Calculated properties

Compound; Symmetry; Case; Theory; Remark; Result
monoclinic Cs₃(HSeO₄)(SeO₄); P2₁/m; (001) facet, top layer O, then Cs, from the bulk band edges; DFT-r2SCAN; -; VBM depth below vacuum 6.24 eV
Yb5Pb3; P63/mcm; dilute Cu solute; DFT-r2SCAN; it replaces Pb; "enthalpy of dissolution per solute atom at saturation 1.18 eV; misfit volume ΔV -11.0 Å³ per solute atom"
monoclinic Ca₅GeSe₆; C2/m; (131) facet, top layer Ca₅GeSe₆, then Ca₅GeSe₆; r2SCAN+rVV10; -; surface energy per unit area 0.52 J m-2
4H-carborundum; P6₃mc; B-for-Si substitution complexed with an O-for-C substitution (B_Si–O_C); DFT-HSE06; -; "binding energy of the complex (E_F at the VBM, isolated defects minus complex) 2.18 eV; binding energy of the complex (E_F at midgap, isolated defects minus complex) 2.48 eV; binding energy of the complex (E_F at the CBM, isolated defects minus complex) 0.92 eV; binding energy of the complex (neutral defects, isolated defects minus complex) 3.76 eV"
tetragonal Ag₂MgGeTe₄; I-42m; (110) facet, top layer Te, then 2 Ag; r2SCAN+rVV10; -; E_vac − E_F 5.59 eV
lambda-praseodymium orthoborate; -; Si-for-B substitution (Si_B); r2SCAN with HSE06 band edges; -; "ZPL for capture of a valence-band hole (initial charge state 0) 3.70 eV; Franck-Condon shift d_FC for capture of a hole by a center of charge 0 1.61 eV; average vibrational quantum for hole capture by a center of charge 0 74 meV; lower limit on the Huang–Rhys factor for hole capture by a center of charge 0 21.8; ΔE_b (classical, nonradiative hole capture, q = 0) 0.67 eV; PL peak position for radiative hole capture by the 0 charge state 2.08 eV"
orthorhombic Y₂ZnS₄; Pnma; vacant Zn site (Va_Zn), under the most favorable growth conditions for the defect; r2SCAN with HSE06 band edges; -; defect formation enthalpy with the Fermi energy at midgap 0.74 eV
HfZr3O8; P1; Al on Hf's site; r2SCAN with HSE06 band edges; further charges may be stable; PL FWHM (300 K, electron capture, initial charge 0) 0.69 eV
orthorhombic InGaN₂; Pmc2₁; (010) facet, top layer InN, then Ga, from the bulk band edges; DFT-r2SCAN; -; CBM depth below vacuum 4.44 eV
2H-tungsten(IV) selenide; -; Cl-for-Se substitution complexed with a P-for-Se substitution (Cl_Se–P_Se); DFT-r2SCAN; -; "minimum energy found with respect to the nearest pair for charge 0 and defect–defect distance 4.68 Å 0.04 eV; minimum energy found with respect to the nearest pair for charge 0 and defect–defect distance 4.93 Å 0.30 eV"
orthorhombic BaErCuS₃; Cmcm; neutral vacant Er site (Va_Er), Er-rich conditions; DFT-r2SCAN; -; energy of formation with atoms fixed at their unrelaxed positions 8.97 eV
monoclinic hafnium(IV) oxide; -; C-for-Hf substitution (C_Hf); DD-RSH-CAM; -; "transition level ε(-2/-4) measured from the VBM 5.70 eV; transition level ε(-2/-4) measured down from the CBM 1.17 eV"